Calculated properties

an antiparallel bilayer of PtSe2 on GaSe midway between AbbA BaC and AbbA CbA stacking (sites lettered from the bottom, anions in capitals, strained to a common lattice) was studied in LDA (remark: not checked against measurements), where its energy relative to AbbA BaC stacking equals 14.91 meV per unit cell, its interlayer spacing between the facing atomic planes equals 3.087 Å and its electrostatic potential step (vacuum above minus below) equals -173.4 mV.

Within HSE06-D3(BJ) on r²SCAN+rVV10 geometries, an antiparallel bilayer of ZrSe2 on GaSe midway between AbbA BaC and AbbA CbA stacking (sites lettered from the bottom, anions in capitals, strained to a common lattice) (remark: not checked against measurements; sensitive to the layer spacing, which this method didn't relax) is found to have an energy relative to AbbA BaC stacking of 8.34 meV per unit cell.

an antiparallel bilayer of HfSe2 on GaSe with its upper layer shifted 5/12 of the cell's long diagonal from AbbA AcB stacking (sites lettered from the bottom, anions in capitals, strained to a common lattice, AbbA BaC is at 1/3) was studied in r²SCAN+rVV10 (remark: not checked against measurements), where its energy relative to AbbA BaC stacking equals 5.54 meV per unit cell, its interlayer spacing between the facing atomic planes equals 3.327 Å and its electrostatic potential step (vacuum above minus below) equals -21.3 mV.

an antiparallel bilayer of SnS2 on GaSe in AbbA CbA stacking (sites lettered from the bottom, anions in capitals, strained to a common lattice) was studied in HSE06-D3(BJ) on r²SCAN+rVV10 geometries (remark: not checked against measurements; sensitive to the layer spacing, which this method didn't relax), where its energy relative to AbbA BaC stacking equals -2.78 meV per unit cell.

Within r²SCAN+rVV10, an antiparallel PtS₂/GaS heterobilayer with AbbA CbA stacking (PtS₂ on top) (sites lettered from the bottom, anions in capitals, strained to a common lattice) (remark: not checked against measurements) is found to have an energy relative to AbbA BaC stacking of -1.18 meV per unit cell, an interlayer spacing between the facing atomic planes of 3.041 Å, an electrostatic potential step (vacuum above minus below) of -183.7 mV, an interlayer shear mode of rigid layers of 17.8 cm-1, an interlayer breathing mode of rigid layers of 27.3 cm-1 and an electron transfer from the lower layer to the upper of 5.30 ×10¹² cm⁻².

Within optB86b-vdW, an AbbA AcB-stacked antiparallel heterobilayer of HfS₂ on GaS (sites lettered from the bottom, anions in capitals, strained to a common lattice) (remark: not checked against measurements; sensitive to the choice of valence shells) is found to have an energy relative to AbbA BaC stacking of 56.88 meV per unit cell and an interlayer spacing between the facing atomic planes of 3.597 Å.

Within HSE06-D3(BJ) on r²SCAN+rVV10 geometries, an antiparallel bilayer of CdI2-type CaCl2 on InSe in AbbA CbA stacking (sites lettered from the bottom, anions in capitals, strained to a common lattice) (remark: not checked against measurements; sensitive to the layer spacing, which this method didn't relax) is found to have an energy relative to AbbA BaC stacking of 3.50 meV per unit cell.